DFT results

Formula & Symmetry & Method & E$_{f}$ [eV/atom] \\
\hline
A15 V3Au & Pm-3n & PBE & -0.06 \\